DFT results

Crystal	Space group	Case	Functional	²⁷Al quadrupolar coupling constant [MHz]	Atomic spin population (Voronoi partitioning) [electrons]
wurtzite AlN	P63mc	Li on Al's site, charge 0, spin 1, about Cs symmetry, nucleus: Al with 4 N at 1.87 to 1.91 Å, 1.91 Å from the atom with the most spin	PBEsol on HSE06 geometries	4.97	0.003